Simulation summary

Mg4GeSe5 (No. 87), (001) in-plane biaxial strain of +1.5%, no out-of-plane cell relaxation; TPSS; energy relative to the unstrained cell: 3.201 meV/atom; mean in-plane stress, positive in tension: 2.215 GPa